First-principles data

We ran r2SCAN on the Mössbauer hyperfine parameters of 193Ir in Hf$_2$ZrIr$_2$In$_3$ [Amm2] and found that its quadrupolar splitting for Ir is 3.63 mm/s, its principal EFG component V$_{zz}$ at the Ir site is 23.5 ×10²¹ V/m² and its asymmetry parameter of the electric field gradient at Ir is 0.06.
When interstitial Ni in amorphous ZrO2 is calculated with HSE06 (remark: this method missed its lab check; a learned potential made the glass; only 2 of 6 sites gave a value), the SD of vertical charge transition level from E$_{VBM}$ across defect sites (q: +3 → +4) is 0.07 eV.
We ran HSE06 + SOC on BaMg$_5$Sb$_4$ [P-3m1] and found that its undoped Seebeck coefficient α at room temperature (scattering rate ∝ DOS) is 651 uV/K and its undoped Seebeck coefficient α at 900 K (scattering rate ∝ DOS) is 33 uV/K.
We ran r2SCAN with HSE06 band edges on the $\mathrm{Sb_{Sn}}$ defect in dolomite-type CaSn(BO$_3$)$_2$ (growth conditions most conducive to defect formation) and found that its formation energy ΔE$_f$ with the Fermi level at the center of the bandgap is 0.03 eV.